TASK run on substitutional S on an As site near the Al2O3/In0.5Ga0.5As(001) interface with As-terminated In0.5Ga0.5As, interface 1 (Al2O3 on the upper As-terminated In0.5Ga0.5As(001) face), 4.0 Å into the In0.5Ga0.5As (remark: one site in one model; one charge is only metastable; the same calculation in HSE06 missed its lab check) finished: transition level above valence band of In0.5Ga0.5As (+1/0) = 0.99 eV, transition level above valence band of In0.5Ga0.5As (+1/-1) = 0.99 eV, transition level above valence band of In0.5Ga0.5As (0/-1) = 1.00 eV